HSE06 predicts that an O vacancy next to a F-on-O substitution in theta-Al2O3 (charge 0, spin 1/2, on the O site with 3 Al at a mean 1.83 Å and the O site with 3 Al at a mean 1.79 Å, about C1 symmetry, nucleus: O with 4 Al at 1.84 to 2.00 Å, 3.21 Å from the atom with the most spin) has a principal component of A(¹⁷O) with the smallest absolute value of -29.8 MHz, an intermediate-magnitude principal value of the ¹⁷O hyperfine tensor of -30.0 MHz, a largest-magnitude principal value of the ¹⁷O hyperfine tensor of -39.9 MHz and a core-polarization contribution to the ¹⁷O isotropic hyperfine coupling constant of 1.92 MHz.

HSE06 predicts that a Ge-on-Mg substitution in MgZnSe2 (#115) (chemically ordered alloy) (remark: a charge may not be stable; the host's gap may be too narrow) has a (2+/+) defect level above the top of the valence band of 1.41 eV, a (2+/+) defect level below the bottom of the conduction band of 1.53 eV, a (+/0) defect level above the top of the valence band of 1.61 eV and a (+/0) defect level below the bottom of the conduction band of 1.33 eV.

ωB97X-D3(BJ) gives the transition state of the gas-phase silylation Pt(CH3)3Cp + SiH4 → Pt(SiH3)(CH3)2Cp + CH4 (elementary reaction 1 of 2 in the spin-singlet route) a length of the Pt–C bond that is cleaved in the reaction of 2.13 Å, a Pt–C Mayer BO (bond cleaved in the reaction) of 0.84, a length of the H–Si bond that is cleaved in the reaction of 1.74 Å, a H–Si Mayer BO (bond cleaved in the reaction) of 0.38, a Pt-Si bond distance (bond that forms during the reaction) of 2.42 Å and a MBO(Pt–Si) for the bond formed during the reaction of 0.64.

optB88-vdW//rev-vdW-DF2 predicts that the reaction IrCp(CO)2* → IrCp(CO)* + CO* on Ir(111) precovered with 3.7 NH per nm² (1.61 nm² cell) (remark: the same calculation in rev-vdW-DF2 missed its lab check on clean surfaces' barriers; the layer has a lower arrangement that the search missed; the search may have missed a lower arrangement of the layer) has a TS energy vs. gas-phase reactant of -2.38 eV.

CCSD(T)//ωB97X-D3(BJ) predicts that dissociative electron capture by gaseous TaCl4(OSiH3) to give TaCl3(OSiH3)⁻ and atomic chlorine (remark: not checked against measurements) has a thermochemical reaction threshold ΔE(0 K) of 2.00 eV.

RPBE//rev-vdW-DF2 gives the dissociation of adsorbed CH3OH into adsorbed CH2OH and H on Rh(211) at an EtCp precoverage of 1.7 nm⁻² (1.78 nm² of surface per periodic cell) (remark: not checked against measurements) a reaction energy for separately adsorbed reactants and products of -0.12 eV.

r2SCAN molecular dynamics predicts that the recoil ejection of ZnF from the surface of rearranged form of fluorinated wurtzite ZnO(10-10), with F (kick along the outward normal to the group ZnF as a whole with ligands that it shared with its neighbours, which has 3 Zn-F, 1 Zn-O and 1 F-Zn bonds to the surface and whose Zn lies 1.34 Å below the highest atom, 1.34 nm² cell at 0 K, one trajectory after a recoil of 6.119 eV, the departing fragment being the kicked atoms with any ligands that hung on them, less any that have broken away) (remark: may be off, as the trajectory didn't conserve energy well) has a sum of the atomic-sphere magnetic moments of the departing fragment at 15.28 fs of 0.00 Bohr magnetons, a sum of the atomic-sphere magnetic moments of the departing fragment at 32.36 fs of 0.00 Bohr magnetons, a sum of the atomic-sphere magnetic moments of the departing fragment at 53.36 fs of 0.00 Bohr magnetons, a sum of the atomic-sphere magnetic moments of the departing fragment at 74.36 fs of 0.00 Bohr magnetons, a sum of the atomic-sphere magnetic moments of the departing fragment at 104.36 fs of 0.00 Bohr magnetons and a sum of the atomic-sphere magnetic moments of the departing fragment at 146.36 fs of 0.00 Bohr magnetons.

RPBE predicts that an adsorbed rhodium cluster of 6 atoms on clean RuO2(110) (lowest total energy among the structures sampled, no cluster-surface reaction) (remark: the same calculation in r2SCAN+rVV10 missed its lab check; the intact adatom is only metastable; the slab's magnetism may be an artefact) has a cluster binding energy per atom vs. separated adatoms on the surface (positive = bound) of 1.13 eV and a binding energy of one atom to the rest of the adsorbed cluster, relative to an isolated adatom (positive if bound) of 0.58 eV.

r²SCAN predicts that a Zn atom (neighbours O at 1.95, 1.99 and 2.19 Å; H at 1.57 Å; nearest metal Ga at 2.84 Å; 1.57 Å from the defect) at an O vacancy holding one H (charge -1; as H on metal; the missing O was bonded to 2 Ga and 1 Zn; nearest metals Ga at 1.5 Å, Ga at 1.6 Å, Zn at 2.0 Å, Ga at 3.5 Å and Zn at 3.5 Å) in amorphous indium gallium zinc oxide with an atomic ratio of In:Ga:Zn = 1:3:2 (remark: such values missed their lab check; a learned potential made the glass; metals trap two of the electrons, and in HSE06 such forms are almost never as stable as charge +1) has a ⁶⁷Zn quadrupolar coupling constant C_Q of 29.5 MHz and an EFG tensor asymmetry of 0.85.

r2SCAN+rVV10 gives a surface Cu atom (bonded to 8 Cu, and to Si of the adsorbate; level with the adsorbate-free surface's top heavy atom) beside reacted SiH3(NiPr2) (split into C6H16NSi (on Cu) and H (on Cu)) on adsorbate-free Cu(100) (surface coverage 0.99 nm⁻²) (remark: other products may be lower) a minimum Cu–Cu bond length of 2.48 Å, a max. Cu-Cu bond distance of 2.58 Å and a copper–silicon bond distance to the adsorbate of 2.40 Å.

HISS predicts that a P-on-Si substitution next to a B-on-Si substitution in quartz (SiO2) (#154) (spin-polarized, total moment 1 μB at charge state -1 and 0 μB at charge state -2, not the lowest-energy structure but a metastable one at charge state -2) (remark: one charge is never the lowest (negative U); the pair isn't bound at some charges; such barriers missed their lab check, and real ones can be far lower) has a classical electron capture barrier at charge -1 from the configuration coordinate diagram of 0.07 eV, a Marcus barrier for conduction-band electron capture by the -1 charge state of 0.05 eV and a nonradiative hole capture barrier in the Marcus approximation, charge state -2 before capture of 2.20 eV.

PBEsol gives the band of the antisymmetric N-H stretch of weakly hydrogen-bonded NH2 bonded to Si (one mode per cell) at the reacting site after the step N-H* + Hf(NMe2)4 → N-Hf(NMe2)3* + HNMe2 on amorphous Si3N4 with 4.3 NH2/nm² and 4.3 NH/nm² (cell covering 1.2 square nanometres) (remark: one small patch, and a learned potential made the glass; the product may have lower forms) an average length of the stretching bonds of 1.026 Å.